Simulation summary

* MoV₃N₄ (space group P6₃/mmc): GGA-PBE E_f -1.0 eV/atom
* GaNi₆Fe (space group P4/mmm): r²SCAN E_f -0.2 eV/atom
* Ni₄CoMn₄Mg (space group R3̄m): r²SCAN E_f -0.3 eV/atom
* tetragonal perovskite strontium hafnium oxide: GGA-PBE E_f -3.3 eV/atom; vs measured: SrHfO3 (monoclinic): formation enthalpy = -1783.6 kJ/mol (298 K)